First-principles data

At the PBEsol (partly with r2SCAN force constants) + T-matrix and Boltzmann transport level, a Gd dopant on a Si site ($\mathrm{Gd_{Si}}$) in 3C-silicon carbide (q = -1, no scattering by free electrons or holes) (remark: the same calculation in r2SCAN missed its lab check on dopants that give free carriers; the defect's scattering is probably a little low; from a small supercell, whose images affect the defect strongly) shows a threshold defect concentration (lowering the lattice thermal conductivity at 300 K by 10%) of 1.9e+18 cm⁻³ and a threshold defect concentration (lowering the lattice thermal conductivity at 300 K by 50%) of 3.7e+19 cm⁻³.
According to PBEsol (partly with r2SCAN force constants) + T-matrix and Boltzmann transport, Re on Al's site in alpha-Al2O3 (R-3c) (charge +1, 3 unpaired electrons, no free-carrier scattering, averaged over directions) (remark: the same calculation in r2SCAN missed its lab check on dopants that give free carriers; the defect's scattering is probably a little low; leaves out scattering by the defect's spin or reorientation; may not be converged in the phonon mesh) has a threshold defect concentration (lowering the lattice thermal conductivity at 300 K by 10%) of 1.4e+19 cm⁻³ and a threshold defect concentration (lowering the lattice thermal conductivity at 300 K by 50%) of 2.5e+20 cm⁻³.
At the PBEsol (partly with r2SCAN force constants) + T-matrix and Boltzmann transport level, W on Al's site in wurtzite AlN (P63mc) (charge +3, no free-carrier scattering, averaged over directions) (remark: the same calculation in r2SCAN missed its lab check on dopants that give free carriers; the defect's scattering is probably a little low) shows a threshold defect concentration (lowering the lattice thermal conductivity at 300 K by 10%) of 1.4e+18 cm⁻³ and a threshold defect concentration (lowering the lattice thermal conductivity at 300 K by 50%) of 2.4e+19 cm⁻³.
At the r2SCAN + T-matrix and Boltzmann transport level, an Au dopant on a Mg site ($\mathrm{Au_{Mg}}$) in rocksalt magnesium oxide (q = -1, no scattering by free electrons or holes) (remark: this method missed its lab check on dopants that give free carriers; the defect's scattering is probably a little low; may not be converged in the phonon mesh) shows a threshold defect concentration (lowering the lattice thermal conductivity at 300 K by 10%) of 1.9e+19 cm⁻³ and a threshold defect concentration (lowering the lattice thermal conductivity at 300 K by 50%) of 2.4e+20 cm⁻³.